Simulation summary

GW (G0W0 from r2SCAN) run on NaAg11Sb4O16 in P2 finished: theoretical energy band gap = 1.1 eV